Simulation summary

We ran LDA on InAuAg$_2$ in F222 (remark: doubtful: it includes the strain energy of another functional's geometry) and found that its energy of mixing from Au3In and Ag3In in the I4/mmm structure is -32.19 meV/atom.

We ran PET-OMat-S (machine-learned potential) on InAu$_2$Ag in F222 and found that its energy of mixing from Au3In and Ag3In in the I4/mmm structure is -40.01 meV/atom.